Formula & System & Functional & Remark & Result \\
\hline
gas-phase reaction Sc(Me-amd)Cp2 → Sc(CH3NC(CH2)NCH3)Cp + CpH & Me-amd: N,N'-dimethylacetamidinate & transition-state theory on CCSD(T)//PBE0-D3(BJ) with Lindemann falloff & the same calculation in ωB97M-V missed its lab check on main-group rates; the saddle lies below the separated products & common logarithm of the gas-phase rate coefficient in s⁻¹ at 300 °C, N$_2$ pressure 100 Pa -10.1 \\
aqueous Si-Ge scission with F⁻ as the etching species (Si(GeH$_3$)$_2$F-GeH$_3$ cluster for SiGe) & 3 additional explicit water molecules, 1 M etchant, associative mechanism & ωB97M-V/SMD//B3LYP-D4 & this method missed its lab check & Gibbs free energy change from the separated reactants to the product complex at 25 °C -73.8 kJ/mol \\
polar Pca2₁ HfO$_2$ with cation-site Al and anion-site F fractions of 6.25% and 3.12% respectively & zero stress, single Hf$_{30}$Al$_2$O$_{62}$F$_2$ SQS cell, homogeneous polarization switching with polar and spacer layers interchanged & r2SCAN+rVV10 & - & mean anion displacement between the two polarization states, relative to the cations 0.498 Å; path-averaged dynamical charge of the anion -1.90 e \\
free-standing ($\bar{1}$11) slab of monoclinic (P21/c) Hf$_{0.5}$Zr$_{0.5}$O$_2$ with 3 cation layers & interleaved Hf and Zr planes, each face modified by 4 replacement(s) of one O with 2 F per 44 Å² cell & r2SCAN+rVV10 & not checked against measurements & mean nearest-neighbor cation–anion distance in cation layer 1 from the surface (two-face average) 2.104 Å; mean nearest-neighbor cation–anion distance in cation layer 2 from the surface (two-face average) 2.127 Å \\
gas-phase abstraction Ru(EtCp)2 + H → Ru(cyclo[C(CH2CH2)CHCHCHCH])(EtCp) + H2 & - & ωB97M-V//ωB97X-D3(BJ) & - & Eckart tunneling correction factor for the highest transition state at 100 °C 4; Eckart tunneling correction factor for the highest transition state at 200 °C 2.3; Eckart tunneling correction factor for the highest transition state at 300 °C 1.8; Eckart tunneling correction factor for the highest transition state at 400 °C 1.5 \\
bare monoclinic-phase ZrO$_2$ ($\bar{1}$11) substrate & surface Zr atom (bonded to 7 O, and to F of the adsorbate; 1.4 Å below the adsorbate-free surface's top heavy atom) beside reacted hexafluorobutadiene (split into C4F4 (on O and Zr) and 2 × F (on Zr)), at a coverage of 0.75/nm² & r2SCAN ΔSCF on r2SCAN+rVV10 geometries & its lab check passed, but had no case like this; other products may be lower; less sure for a transition metal in a compound & ΔE$_B$(Zr 3d5/2) relative to the substrate line -0.14 eV; Zr 3d5/2 initial-state shift vs. the substrate line -0.23 eV; final-state relaxation term in BE(Zr 3d5/2) − BE(substrate Zr 3d5/2) 0.09 eV \\
diamond cubic silicon & In-vacancy complex (In$_\text{Si}$–Va$_\text{Si}$), net magnetization 2 μB (q = -1), 1 μB (q = -2) & DD-r2SCAN & it has rearranged away from the named sites; the spin is unsure; such values missed their lab check & emission linewidth at 0 K for hole capture by the -2 charge state 0.08 eV \\
gas-phase ion-pair formation e⁻ + Ga(EtCp)Me2 → Ga(EtCp)Me⁺ + CH3⁻ + e⁻ & - & r2SCAN-D4//ωB97X-D3(BJ) & not checked against measurements & thermochemical onset at 0 K 8.34 eV \\